## CuAl2 in I4/mcm, free-standing 1.87 nm thick (101) film, 30 atomic layers, both faces Al-terminated and cut 0.34 Å above the next Cu layer, 300 K, current along [010]
r²SCAN results
remark: not checked against measurements
Sharvin conductance per unit width: 14.1 G₀/nm
ballistic conductance normalised to cross-sectional area: 0.582 ×10¹⁵ S/m²
per-area ballistic conductance ratio (G/A)/(G/A)_bulk: 0.627
electrical conductivity normalized to the bulk value for the same constant relaxation time: 0.393